DFT results

C at the Σ11 (113)[1-10] symmetric tilt grain boundary in bcc Mo, interstitial, 3.04 solute atoms per nm² by r2SCAN + Landauer transport (remark: this method missed its lab check on pure metals' clean boundaries; may not be converged) → specific resistance added to the clean boundary's 0.066 fΩ m², specific resistance 0.924 fΩ m², mean electron reflection probability 53.0 %, Landauer conductance per area 0.5733 ×10¹⁵ S/m²
Ag-substituted Σ5 (310)[001] STGB (Al site) of CsCl-type NiAl, 1.29 at/nm² of solute by LAK + Landauer transport (remark: the same calculation in r2SCAN missed its lab check on pure metals' clean boundaries; may not be converged) → specific resistance added to the clean boundary's 0.004 fΩ m², specific resistance 0.599 fΩ m², mean electron reflection probability 37.4 %, Landauer conductance per area 0.6248 ×10¹⁵ S/m²
C-doped Σ9 (221)[1-10] symmetric tilt grain boundary in fcc Cu, interstitial solute, N/A = 1.3 nm⁻² by r2SCAN + Landauer transport (remark: this method missed its lab check on pure metals' clean boundaries; may not be converged) → specific resistance added to the clean boundary's 0.074 fΩ m², specific resistance 0.322 fΩ m², mean electron reflection probability 26.9 %, Landauer conductance per area 0.8333 ×10¹⁵ S/m²
Ti-decorated (10-11)[1-210] symmetric tilt grain boundary in hcp Ru, on Ru sites, solute coverage 1.52 atoms/nm² by r2SCAN + Landauer transport (remark: this method missed its lab check on pure metals' clean boundaries; may not be converged) → specific resistance added to the clean boundary's 0.1 fΩ m², specific resistance 0.385 fΩ m², mean electron reflection probability 38.5 %, Landauer conductance per area 1.000 ×10¹⁵ S/m²
Zn at the Σ5 (210)[001] symmetric tilt grain boundary in fcc Ir, on Ir sites, solute coverage 1.21 atoms/nm² by r2SCAN + Landauer transport (remark: this method missed its lab check on pure metals' clean boundaries; may not be converged) → specific resistance added to the clean boundary's 0.119 fΩ m², specific resistance 0.575 fΩ m², mean electron reflection probability 54.1 %, Landauer conductance per area 0.9416 ×10¹⁵ S/m²
H at an interstitial site of the Σ9(221)[1-10] STGB in RuAl with the CsCl structure, 1.25 at/nm² of solute by r2SCAN + Landauer transport (remark: this method missed its lab check on pure metals' clean boundaries; may not be converged) → specific resistance added to the clean boundary's 0.033 fΩ m², specific resistance 0.883 fΩ m², mean electron reflection probability 54.9 %, Landauer conductance per area 0.6218 ×10¹⁵ S/m²
interstitial F at the Σ5 (310)[001] symmetric tilt grain boundary in fluorite CoSi2, 1.12 at/nm² of solute by r2SCAN + Landauer transport (remark: this method missed its lab check on pure metals' clean boundaries; a lower structure may exist; may not be converged) → specific resistance added to the clean boundary's 0.7 fΩ m², specific resistance 3.05 fΩ m², mean electron reflection probability 70.8 %, Landauer conductance per area 0.2322 ×10¹⁵ S/m²
interstitial O solute at the asymmetric 52.2° Σ75 (3 -4 0)/(2 -11 10) boundary in fcc Rh, site 20 of 164, sorted from most to least stable with an ML potential, 0.92 solute atoms nm⁻² by PBEsol + Landauer transport (remark: the same calculation in r2SCAN missed its lab check on pure metals' clean boundaries; the solute changed the boundary's structure) → specific resistance added to the clean boundary's 0.002 fΩ m², specific resistance 0.425 fΩ m², mean electron reflection probability (incident from the (3 -4 0) grain) 49.9 %, mean electron reflection probability (incident from the (2 -11 10) grain) 49.3 %, Landauer conductance per area 1.166 ×10¹⁵ S/m²